Computed values

Compound, Space group, Method, Volume [Å³/atom]
CuHgO2, No. 12, PBEsol, 13.7
Pb4SnS3Se2, No. 44, SevenNet-l3i5 (machine-learned potential), 27.8